DFT results

At the BEEF-vdW on rescaled rev-vdW-DF2 geometries level, Sn in place of one Si atom 4.6 Å below the Si/Ti-terminated C54-TiSi2(131) surface (axes a < b < c) (remark: the same calculation in rev-vdW-DF2 missed its lab check on pure metals) shows a substitution energy (Sn taken from solid α-Sn, Si returned to solid Si) of 1.51 eV.

According to rev-vdW-DF2, Ir in place of one Si atom 4.4 Å below the Si-terminated tetragonal MoSi2(112) surface (remark: this method missed its lab check on pure metals) has a substitution energy (Ir taken from solid Ir, Si returned to solid Si) of 2.62 eV.